DFT results

Ir substituting for Pt (site 3 of 4) in Pt9RuMg2 (space group P4/mmm) (sublattice concentration 1/18) was studied in hybrid DFT (HSE06) (remark: doubtful: it includes the strain energy of another functional's geometry), where its substitutional energy equals 0.78 eV.
Sn substituting for Pb in AgPb2ClBr4 (space group C2/m) (1 in 6) was studied in DFT (r2SCAN), where its substitutional energy equals 0.78 eV.